DFT results

* intermetallic HfIrAl in Pnma, 193Ir Mössbauer spectrum: DFT-r2SCAN chemical isomer shift of Ir relative to iridium metal 1.83 mm/s
* RbGe₂Br₅ in Cmcm: r2SCAN+rVV10 ⟨q_Bader⟩(Rb) 0.85 e, ⟨q_Bader⟩(Ge) 1.00 e, ⟨q_Bader⟩(Br) -0.57 e
* intermetallic Ti₄Rh₅Cu in P4/mmm: DFT-r2SCAN N(EF) 0.69 per eV per atom
* Ac4O4(PO4)Cl in Pmn21: DFT-r2SCAN ⟨V_Bader⟩(Ac) 22.9 Å^3, ⟨V_Bader⟩(P) 2.8 Å^3, ⟨V_Bader⟩(O) 15.4 Å^3, ⟨V_Bader⟩(Cl) 33.0 Å^3
* intermetallic LaHf₂Ni₉ in R3̄m: DFT-r2SCAN ⟨q_Bader⟩(La) 1.33 e, ⟨q_Bader⟩(Hf) 1.55 e, ⟨q_Bader⟩(Ni) -0.49 e
* intermetallic Ba₂Sr₆Ca₃ in Immm: DFT-r2SCAN net magnetization 0.03 μB/atom
* Zn₃BeS₄ (zinc beryllium sulfide) in I4̄2m: DFT-r2SCAN ΔE(VB1–VB2) 0.00 eV
* intermetallic MgIr₂Sn in Fm3̄m: DFT-r2SCAN unscreened Drude plasma energy 4.34 eV, lowest plasmon energy ħω_pl 17.99 eV, solar absorptance at zero transmittance 47 %, luminous transmittance of a 10 nm thick film 27 %, mean imaginary part of the interband dielectric function from 800 to 2500 nm 28
* TaFeAs (tantalum iron arsenide) in F4̄3m: DFT-r2SCAN volume per atom 15.1 Å3/atom
* MgPdAs (magnesium palladium arsenide) in F4̄3m: DFT-r2SCAN position of the reflectivity dip 540 nm, dip reflectance 12 %
* V₃WSe₈ (vanadium tungsten selenide) in Cm: r2SCAN+rVV10 net magnetization 0.00 μB/atom
* SrPbSn2Cl8 in P-1: r2SCAN+rVV10 ⟨q_Bader⟩(Sr) 1.64 e, ⟨q_Bader⟩(Pb) 1.36 e, ⟨q_Bader⟩(Sn) 1.35 e, ⟨q_Bader⟩(Cl) -0.71 e
* Y₈As₄PSe₃ in R3̄m: DFT-r2SCAN formation energy -1.97 eV atom⁻¹
* TlAg₂AlF₆ (thallium silver aluminum fluoride) in R3̄: DFT-r2SCAN Tl 6s PDOS per atom integrated over occupied states 1.9, centre of gravity of the occupied Tl 6s states with respect to the top of the valence band -2.27 eV, Tl 6p PDOS per atom integrated over occupied states 0.5, centre of gravity of the occupied Tl 6p states with respect to the top of the valence band -3.53 eV, Ag 4d PDOS per atom integrated over occupied states 9.9, centre of gravity of the occupied Ag 4d states with respect to the top of the valence band -0.59 eV
* Y₂Si₉B₃₆C in Cm: r2SCAN shifted to the HSE06 gap refractive index n at 32° from [100] (λ = 589 nm) 3.29, refractive index along the b axis at 589 nm 3.35, index of refraction at 589 nm for light polarized 47° from the c-axis 3.40
* Mg₄MnNb₃N₈ (magnesium manganese niobium nitride) in R3̄m: r2SCAN + spin-orbit coupling MCA constant -0.13 MJ/m³, magneto-crystalline anisotropy energy E_MCA -0.13 meV per magnetic atom, spin magnetization 0.30 T
* CdSbS₂Br in C2/m: DFT-r2SCAN CB effective mass mn* within the layers 0.31 m0, conduction-band density-of-states effective mass 1.2 m0, Nc at room temperature 3.5e+19 per cm³, CB1–CB2 separation 0.34 eV, hole effective mass mh* 1.4 m0, in-plane hole mass 1.4 m0
* Ba2Cu2SbP in P-6m2: r2SCAN+rVV10 spectral reflectance R(λ) at 450 nm 35 %, spectral reflectance R(λ) at 550 nm 40 %, spectral reflectance R(λ) at 633 nm 39 %, spectral reflectance R(λ) at 650 nm 40 %
* intermetallic Ag₃Ga₃Al₂ in C2/m: DFT-r2SCAN absorption cross section per unit volume of a small sphere in water from 400 to 700 nm 9.1 μm²/μm³, absorption cross section per unit volume of a small sphere in water from 700 to 1350 nm 3.1 μm²/μm³
* Li₃MnAmN₃ (lithium manganese americium nitride) in R3̄: DFT-r2SCAN in-plane (ab) hole effective mass 2.4 m0
* Rb2Ti(IO3)6 in R-3: DFT-r2SCAN electron effective mass in the ab plane 3.5 m0, electron effective mass me* along the c direction 6.3 m0
* intermetallic Ru₂NbAl in P4/mmm: DFT-r2SCAN Im ε_inter at ħω = 0.5 eV 13, Im ε_inter at ħω = 0.75 eV 13, Im ε_inter at ħω = 1 eV 13, Im ε_inter at ħω = 1.25 eV 15, Im ε_inter at ħω = 1.5 eV 24, Im ε_inter at ħω = 2 eV 29
* MgZr4Zn in P4/mmm: DFT-r2SCAN ρ × λ (worst axis) 23.8 ×10⁻¹⁶ Ω m²
* Pa2NpO6 in P-3m1, 237Np Mössbauer spectrum: DFT-r2SCAN Np Mössbauer isomer shift with respect to NpAl₂ 27 mm/s